crystal, space group, case, functional, result
Y3PtZn3Si2, -, "(10-10) film, about 12 Å thick (on the ordered crystal's own axes)", HSE12, calculated VBM–CBM gap 0.00 eV
Ga₄Ag₈Sr, P1̄, -, DFT (r2SCAN), N(E) within ~0.4 eV of E_F 0.286 states/eV per atom